First-principles data

r²SCANh predicts that Rb2NbSCl5 (P4mm) has a formation energy of -1.76 eV per atom.

PBEsol+DMFT at 600 K with a fixed double counting, paramagnetic predicts that Co7Mo9N16 (P-3m1) (double counting: fixed, kelvin: 600) has a paramagnet's gap by DMFT of 0.0 eV, a paramagnet's largest lasting local moment along one axis by DMFT of 2.0 μB and a largest instantaneous local moment along one axis by DMFT of 2.21 μB.

GGA-PBE gives Nd3Ni2B2N3 (I4/mmm) a formation energy of -1.03 eV per atom.

r²SCAN gives W2Co21B6 (Fm-3m) a formation energy of -0.13 eV per atom.

r²SCAN gives RbAu3Se2 (P-3m1) a density of 7.78 g/cm³, an energy above competing phases of -23 meV/atom and a cohesive energy of 3.18 eV/atom.

r²SCAN+rVV10 gives LaAlCrS4 (I4/mcm) a density of 3.55 g/cm³, an energy above competing phases of 47 meV/atom and a cohesive energy of 5.03 eV/atom.

r²SCAN gives SrPd2Al2 (I4/mmm) a density of 5.72 g/cm³, an energy above competing phases of 58 meV/atom, a cohesive energy of 4.16 eV/atom and a states at Fermi level of 0.51 per eV per atom.

r²SCAN predicts that RhPdBi4 (Cm) has a bulk modulus of 47 GPa.

GGA-PBE predicts that scheelite-type BaWO4 (I41/a) has a Debye mean of the sound speeds of 2.18 km/s, a highest sound speed in any direction of 4.08 km/s, a lowest sound speed in any direction of 1.56 km/s, an acoustic impedance of a polycrystal of 23.1 MRayl and a least lattice thermal conductivity at 300 K by Cahill's model of 0.60 W/(m K).

r²SCAN+U gives Ba3AcFe4O12 (Im-3m) a largest atomic moment of 3.69 μB, a magnetisation of 0.79 T, a size of the spin polarisation at Fermi level of 100 % and a lead of parallel spins over the best other order of 19 meV per magnetic atom.

GGA-PBE gives LiYAl2 (Cmcm) a density of 3.12 g/cm³, a cohesive energy of 3.47 eV/atom and a states at Fermi level of 0.48 per eV per atom.

GGA-PBE gives La2NBr3 (Ibam) a volume of 28.1 Å³ per atom.

r²SCAN+rVV10 gives YScS3 (Pnma) a formation energy of -2.25 eV per atom.

r²SCAN+rVV10 predicts that Rb2AgNbS4 (Fddd) has a net magnetic moment of 0.00 μB per atom.

r²SCAN gives ScHfCuZn (P4/nmm) a largest atomic moment of 0.30 μB, a magnetisation of 0.15 T, a size of the spin polarisation at Fermi level of 20 % and a lead of parallel spins over the best other order of 16.5 meV per magnetic atom.

PBEsol+DMFT at 600 K with a fixed double counting, paramagnetic gives CoZr4S8 (Pm) (double counting: fixed, kelvin: 600) a paramagnet's gap by DMFT of 0.0 eV, a mass enhancement by DMFT of 1.2, an electronic heat capacity coefficient γ by DMFT, per formula unit of 21.8 mJ/(mol K²), a paramagnet's largest lasting local moment along one axis by DMFT of 1.8 μB and a largest instantaneous local moment along one axis by DMFT of 1.97 μB.

r²SCAN gives HfVB4 (P6/mmm) a net magnetic moment of 0.00 μB per atom.

r²SCAN predicts that Hf3TiO4 (P-6m2) has a net magnetic moment of 0.00 μB per atom.

r²SCAN gives LaNi4Be (P6/mmm) a net magnetic moment of 0.00 μB per atom.

HSE gives LiBN2H6 (P1) a net magnetic moment of 0.00 μB per atom.

r²SCAN linear response predicts that FeCoIr2 (Pmm2) (transition: Néel) has a mean-field Néel temperature by linear response of 1489 K, a Curie-Weiss temperature by linear response of 394 K, a magnon bandwidth by linear response of 483 meV and a magnon speed by linear response of 63.8 km/s.

r²SCAN predicts that Ni2Si (P-62m) (no spin) has a bulk modulus of 216 GPa. Experiment gives Ni2Si (Pbnm, Pnma) a bulk modulus of 147 GPa (third-order Birch-Murnaghan fit to 75 GPa, X-ray diffraction).

r²SCAN predicts that ScTl3 (P63/mmc) (ISPIN = 1) has a density of 10.83 g/cm³, a cohesive energy of 2.63 eV/atom and a states at Fermi level of 0.61 per eV per atom.

HSE gives K2PdI5 (P4/mcc) a calculated band gap of 0.00 eV.